First-principles data

| compound | symmetry | system | method | remark | result |
|---|---|---|---|---|---|
| LaRu2Ge2 | I4/mmm | - | DFT-PBEsol | - | resistivity at 300 K 17.5 μΩ cm |
| Pb3SnS4 | R-3m, no. 166 | at 4 GPa | DFT-HSE06 | - | volume 24.5 Å³/atom |
| LiSc2NbO6 | R3, no. 146 | - | DFT-PBEsol | doubtful | electron effective mass 2.40 m_e |
| ordered Hg0.75Zn0.25S0.75Te0.25 | Pm, no. 6 | on the lattice of Cd3ZnS3Te | SevenNet-0 (machine-learned potential) | without LO-TO splitting | highest zone-center phonon 263 cm-1 |
| ordered In0.2Al0.8P0.2As0.8 | R3m, no. 160 | +2% biaxial strain in the (0001) plane | GFN1-xTB (tight binding) | - | volume 23.1 Å³/atom |
| SnSi3Ge3C | Cm, no. 8 | - | DFT-r2SCAN | - | highest zone-centre vibration of the computed cell 625.5 cm⁻¹; energy of mixing from SnSi6C and SnGe6C in the Cm structure 27.46 meV/atom |
| HfSnPtSeS5 | P1, no. 1 | - | BEEF-vdW | - | electron effective mass 1.18 m_e |
| W2Cr3Si | Amm2 | - | DFT-r2SCAN | - | volume 13.0 Å³/atom |
| FrK3Br4 | Cmmm, no. 65 | - | PBEsol+D4+SOC | - | lowest optical phonon at the zone centre (negative if imaginary) 29.92 cm⁻¹ |
| AgAl | I41/amd, no. 141 | - | r2SCAN-L | - | density of states within about 0.2 eV of the Fermi level 0.373 states/eV per atom |
| YRh3Ga2 | P6/mmm | - | DFT-HSE06 | doubtful | density of states within about 0.2 eV of the Fermi level 0.409 states/eV per atom |
| AuAgIn2O4 | P-6m2, no. 187 | at 4 GPa | r2SCAN+SOC | - | volume 14.3 Å³/atom |
| Tl3NbO4 | Imm2, no. 44 | at 6 GPa | optB88-vdW | - | calculated smallest direct gap 2.472 eV |
| Ru3AgCu2 | P4/mmm, no. 123 | - | DFT-PBEsol | - | bulk modulus 226 GPa |
| TaMoN2 | Pmn21, no. 31 | - | rMS-RPBEl | - | density of states within about 0.2 eV of the Fermi level 0.511 states/eV per atom |
| TaV2W3C3 | P3m1, no. 156 | - | DFT-r2SCAN | - | resistivity at 300 K 17.4 μΩ cm |